Simulation summary

crystal & space group & method & bulk modulus [GPa] \\
\hline
orthorhombic IrCuGe2 & Pnnm & PET-MAD-S 1.6 (machine-learned potential) & 149 \\
monoclinic CaPbHfTiO6 & Pm & SevenNet-0+D3(BJ) (machine-learned potential) & 113 \\
Nb2VSn & Ama2 & PET-MAD-S 1.6 (machine-learned potential) & 141 \\
trigonal Sc2Ge2Se5 & P-3m1 & rVV10 & 42 \\
monoclinic Mg2SnGeN4 & Pc & PET-OMat-S+D3(BJ) (machine-learned potential) & 135 \\
monoclinic Sb4SSe2Te3 & Cm & PET-MAD-S 1.6+D3(BJ) (machine-learned potential) & 28 \\
orthorhombic AuCu2AsSe2S2 & Cmm2 & PET-OMat-S (machine-learned potential) & 62 \\
cubic Sc4PdPt3Sb4 & P-43m & r2SCAN meta-GGA & 120 \\